First-principles data

Hf₂OsAl₃ (space group P6₃/mmc, hexagonal) was studied in optPBE-vdW, where its mean density of states in a window of roughly ±0.4 eV centred on E_F equals 0.654 states/eV per atom, its G_VRH equals 91.96 GPa, its E_Hill equals 230.2 GPa, its C11 equals 255.5 GPa, its C12 equals 100.6 GPa and its C13 equals 97.87 GPa.
La₂Pt₃ZnSn₄ (space group P4̄m2, tetragonal) (+1.5% biaxial strain parallel to (001)) was studied in GGA-PBEsol (remark: doubtful), where its energy relative to the unstrained structure equals 2.983 meV/atom.
Sc6Mn3AlGa2C3 (space group C2/m) (-2.4% uniaxial strain along [100]) was studied in r2SCAN meta-GGA, where its atomic volume equals 15.0 Å³ per atom.
HfAlGe (space group Cmcm, orthorhombic) (+0.75% biaxial strain parallel to (001)) was studied in PET-OMat-S (machine-learned potential), where its atomic volume equals 18.2 Å³ per atom.
Ag₂CdSnS₂Se₂ (space group Aem2, orthorhombic) was studied in GGA-PBEsol, where its ΔE_f equals -0.24 eV per atom.
Ti₃AuIn₂ (space group P4/mmm, tetragonal) (-1.5% biaxial strain parallel to (001)) was studied in rMS-RPBEl (remark: doubtful), where its energy relative to the unstrained structure equals 4.861 meV/atom.
NbCr3Al2C2 (space group P3m1) (-1% biaxial strain in the (0001) plane) was studied in r2SCAN meta-GGA, where its atomic volume equals 11.7 Å³ per atom.
LaH₂Br (space group R3̄m, rhombohedral) (fixed LaH₂I cell) was studied in DD-r²SCANH, where its calculated band gap equals 4.04 eV.